{"compound": "PbFCl-type CaBrF", "space_group": "No. 129", "method": "r²SCAN", "cell volume per atom [Å3/atom]": 20.7}
{"compound": "lanthanum silver cadmium arsenide (LaAgCdAs2)", "space_group": "No. 156", "method": "r²SCAN", "cell volume per atom [Å3/atom]": 24.3}